Simulation summary

We ran HSE06 on substitutional Pd on the Pt site (site 1 of 2) in Nb1 Pt3 (#139) (doped with 6.67% palladium) and found that its density of states within about 0.4 eV of the Fermi energy is 0.356 states/eV per atom.
When substitutional Pb on the Al site in Al1 Cd2 Li1 Se4 (#82) (substitution level 1/5) is calculated with vdW-DF (remark: doubtful: it includes the strain energy of another functional's geometry), the substitution energy is 2.32 eV.